Formula, Space group, Case, Functional, Remark, Result
zinc-blende PbTe, F-43m, -, MACE-MPA-0 (machine-learned potential), doubtful: the cell is unstable against strain in DFT, C11 23.32 GPa; C12 22.71 GPa; C44 -3.06 GPa
Al₃Co₂Cu, No. 139, -, EAM (force field), -, C11 174.9 GPa; C12 42.57 GPa; C13 99.64 GPa; C33 88.53 GPa; C44 64.98 GPa
TlBr₂I, No. 194, -, SevenNet-l3i5 (machine-learned potential), -, C11 8.62 GPa; C12 6.69 GPa; C13 9.06 GPa; C33 17.18 GPa; C44 0.10 GPa
Fr2PtH4, I4/mmm, -, PET-MAD-S 1.6 (machine-learned potential), -, C11 7.89 GPa; C12 12.81 GPa; C13 9.59 GPa; C33 28.12 GPa; C44 3.00 GPa
InLiO₂, No. 166, -, SevenNet-l3i5 (machine-learned potential), doubtful: the cell is unstable against strain in DFT, C11 160.6 GPa; C12 59.37 GPa; C13 49.86 GPa; C33 240.0 GPa; C44 -13.56 GPa
CoRu, P-3m1, on the lattice of CoFe, PET-OMat-S (machine-learned potential), -, C11 540.5 GPa; C12 281.9 GPa; C13 205.5 GPa; C33 644.2 GPa; C44 30.60 GPa
NbLaO₄, No. 141, on the lattice of LuNbO4, PBEsol, -, C11 350.9 GPa; C12 140.7 GPa; C13 162.2 GPa; C33 404.9 GPa; C44 -0.25 GPa
BiLuO₄, No. 141, -, PBEsol, doubtful: the cell is unstable against strain in DFT, C11 197.1 GPa; C12 50.82 GPa; C13 92.93 GPa; C33 298.2 GPa; C44 47.34 GPa